First-principles data

At the r2SCAN meta-GGA level, Ti4InGeC2 (No. 187) shows a DOS within ~0.2 eV of EF of 0.388 states/eV per atom.
According to HSE06 hybrid DFT, the Ir3CuZn4(100) surface (No. 139) (t_film = 6.3 Å) (remark: doubtful) has a DOS within ~0.2 eV of EF of 0.265 states/eV per atom.
At the HSE06 hybrid DFT level, the (110) surface of La4PdAg3 (P4/mmm) (5.3 Å film) shows a DOS within ~0.2 eV of EF of 1.041 states/eV per atom.
At the vdW-DF3-opt2 level, palladium silicide (No. 225) shows a DOS within ~0.2 eV of EF of 0.582 states/eV per atom and a Fermi velocity averaged over the Fermi surface of 5.530 10⁵ m/s.
At the HSE06 hybrid DFT level, the Y3C(010) surface (No. 71) (t_film = 7.4 Å) shows a DOS within ~0.2 eV of EF of 0.561 states/eV per atom.
At the v2-sregTM level, the HfAuAl(10-10) surface (No. 189) (t_film = 5.8 Å) shows a DOS within ~0.2 eV of EF of 0.940 states/eV per atom.
At the DFT (PBEsol) level, the SrAu4ZnIn(100) surface (No. 119) (t_film = 3.5 Å) (remark: doubtful) shows a DOS within ~0.2 eV of EF of 0.349 states/eV per atom.
At the SOGGA level, SrCuBi (No. 160) shows a DOS within ~0.2 eV of EF of 0.185 states/eV per atom.
At the HSEsol level, the Sc4RhGa3(110) surface (No. 123) (t_film = 11.6 Å) (remark: doubtful) shows a DOS within ~0.2 eV of EF of 0.473 states/eV per atom.
At the r2SCAN meta-GGA level, the Sc4HfCu5(101) surface (No. 123) (t_film = 9.4 Å) shows a DOS within ~0.2 eV of EF of 0.873 states/eV per atom.
According to BEEF-vdW, the Rh5Ni(110) surface (No. 123) (t_film = 7.5 Å) has a DOS within ~0.2 eV of EF of 2.126 states/eV per atom.
According to TASK, the (110) surface of Ca2La3Ir2 (C2/m) (7.5 Å film) has a DOS within ~0.2 eV of EF of 0.845 states/eV per atom.
According to DFT (PBEsol), the (10-10) surface of Zr3Ir2PdAl3 (P-62m) (6.2 Å film) has a DOS within ~0.2 eV of EF of 0.944 states/eV per atom.
According to DFT-LDA, the Ti4AuIn3(110) surface (No. 123) (t_film = 8.3 Å) has a DOS within ~0.2 eV of EF of 1.354 states/eV per atom.
At the vdW-DF level, the Ru2CuO6(100) surface (No. 136) (t_film = 4.5 Å) shows a DOS within ~0.2 eV of EF of 0.700 states/eV per atom.
At the rVV10 level, MnSbTe (P3m1) shows a DOS within ~0.2 eV of EF of 0.502 states/eV per atom, a Fermi velocity averaged over the Fermi surface of 6.125 10⁵ m/s, a spin polarization near the Fermi level of -1.92 %, a modulus of rigidity (Hill average) of 14.30 GPa, an isotropic Young's modulus in the Voigt–Reuss–Hill (VRH) scheme of 37.93 GPa and an elastic stiffness constant C11 of 62.17 GPa.
At the DFT (PBEsol) level, the KRh2P2(101) surface (No. 139) (t_film = 11.1 Å) shows a DOS within ~0.2 eV of EF of 0.491 states/eV per atom.
At the N12 level, the Zr3MnAl3Si2(10-10) surface (No. 189) (t_film = 22.7 Å) shows a DOS within ~0.2 eV of EF of 0.495 states/eV per atom.
At the r2SCAN meta-GGA level, WRh4Pt4 (No. 139) shows a DOS within ~0.2 eV of EF of 0.922 states/eV per atom.
According to DFT-LDA, the (110) surface of Mo3Cr4 (I4/mmm) (6.3 Å film) has a DOS within ~0.2 eV of EF of 1.016 states/eV per atom.
According to r2SCAN meta-GGA, the WRh2Cu(100) surface (No. 139) (t_film = 3.9 Å) has a DOS within ~0.2 eV of EF of 1.144 states/eV per atom.
According to HSE06 hybrid DFT, the (110) surface of AuAgIn (I4mm) (12.6 Å film) has a DOS within ~0.2 eV of EF of 0.286 states/eV per atom.
According to v2-sregTM, LaIrAuGa2 (No. 129) has a DOS within ~0.2 eV of EF of 0.710 states/eV per atom.
At the r2SCAN meta-GGA level, the MgTiZn2(110) surface (No. 225) (t_film = 8.9 Å) (remark: doubtful) shows a DOS within ~0.2 eV of EF of 0.706 states/eV per atom.
At the HSE06 hybrid DFT level, a (100) thin film of Y2IrSi2 (~13 Å thick, indexed on the ordered crystal's axes) shows a DOS within ~0.2 eV of EF of 0.474 states/eV per atom.
According to DFT (PBEsol), the (001) surface of ZrNiGe (Pnma) (7.3 Å film) has a DOS within ~0.2 eV of EF of 0.862 states/eV per atom.
According to TASK, CaMgAuAl (No. 12) has a DOS within ~0.2 eV of EF of 0.352 states/eV per atom.
According to r2SCAN+SOC, CaZnGa3 (No. 107) has a DOS within ~0.2 eV of EF of 0.197 states/eV per atom.
According to HISS, Co3Si (No. 63) (remark: doubtful: the cells may be in different spin or electronic states, so their differences needn't come from the stated change) has a DOS within ~0.2 eV of EF of 0.228 states/eV per atom, a spin polarization near the Fermi level of 3.17 % and a max. atomic spin moment ms of 2.152 Bohr magnetons.
According to N12, the Pt2ZnSi2(110) surface (No. 12) (t_film = 16.5 Å) has a DOS within ~0.2 eV of EF of 0.282 states/eV per atom.
According to DFT (PBEsol), BaPtSi3 (I4mm) has a DOS within ~0.2 eV of EF of 0.332 states/eV per atom.
At the r2SCAN meta-GGA level, the Ca2RhIn3(10-10) surface (No. 194) (t_film = 5.1 Å) shows a DOS within ~0.2 eV of EF of 0.875 states/eV per atom.